First-principles data

crystal & symmetry & functional & result \\
\hline
Sm$_2$ZrS$_5$ (samarium zirconium sulfide) & Pnma & DFT-r2SCAN & effective electron mass in the b direction 0.49 m0; effective electron mass in the c direction 0.89 m0; electron m* (∥ a) 0.96 m0 \\
Ba3PdBi & P21/m & r2SCAN+rVV10 & electric field gradient (EFG) V$_{zz}$ at palladium nuclei -2.07 ×10²¹ V/m²; palladium electric field gradient (EFG) asymmetry parameter 0.35; magnitude of e²qQ/h at the Pd site 33.1 MHz; highest NQR transition frequency for Pd 9.70 MHz; electric field gradient (EFG) V$_{zz}$ at bismuth nuclei -14.5 ×10²¹ V/m²; bismuth electric field gradient (EFG) asymmetry parameter 0.13 \\